Fe1 Pd2 Rh1 (P4/mmm) (spins parallel) was studied in DFT-r2SCAN, where its density of states within about 0.4 eV of the Fermi level equals 0.728 states/eV per atom, its spin polarisation near the Fermi level equals -20.13 % and its largest spin moment on one atom equals 3.424 μB.